Simulation summary

Ni2WMoTi4 (P4/mmm) | r²SCAN+rVV10 | calculated energy band gap 0.00 eV
pyrite-type SiO2 (Pa-3) | HSE06 | calculated energy band gap 6.64 eV; vs experiment: SiO2 (quartz, P3121): band gap = 9.3 eV (single crystal, 298 K, indirect)